DFT results

Crystal & Space group & Theory & Remark & ΔE$_f$ [eV atom⁻¹] \\
\hline
SnSiS$_2$Te$_2$ & #4 & rev-vdW-DF2 & - & -0.28 \\
SrPt$_2$In$_2$ & #12 & BEEF-vdW & doubtful: it includes the strain energy of another functional's geometry & -0.63 \\
NiAg$_2$Cu$_2$Ir$_2$ & #8 & MS-PBEl & doubtful: it includes the strain energy of another functional's geometry & 0.37 \\
BaSr8MgLa2 & Imm2 & DFT-HSE06 & doubtful: it includes the strain energy of another functional's geometry & 0.13 \\
Sc$_3$SeS$_2$ & #71 & PET-OMat-S (machine-learned potential) & - & -1.77 \\
RhNi$_3$Si$_2$ & #26 & DFT-HSE06 & doubtful: it includes the strain energy of another functional's geometry & -0.73 \\
Ti$_3$Ru & #63 & DFT-r2SCAN & - & -0.40 \\
Hf$_4$SnGe & #124 & DFT (LDA) & doubtful: it includes the strain energy of another functional's geometry & -0.48 \\
Hf$_3$Pt$_2$NiAl$_3$ & #189 & BLYP & - & -0.94 \\
Ir$_4$Ni$_5$ & #139 & PET-OMat-S (machine-learned potential) & - & 0.00 \\
TaSiP & #129 & DFT-PBEsol & - & -0.72 \\
Bi3AsS3 & P21/m & DFT-r2SCAN & - & -0.28 \\